- α-cristobalite SiO2(101) surface with 4.9 single silanols/nm², etch step (*NH)SiF3 + H2O(g) → *NH2 + SiF3(OH)(g) (H2O breaking the last Si-N back bond), periodic slab with a lateral area of 1.63 nm²: r2SCAN+rVV10 (remark: not checked against measurements; the reference surface relaxed to a lower form) ΔE_ads prior to reaction (< 0 when bound) -0.66 eV, relative energy of the separated products (separated reactants = 0) 0.01 eV, energy of reaction for the most favourable site examined, with reactants and products at infinite separation -0.20 eV, energy of the adsorbed products relative to the separated reactants -1.02 eV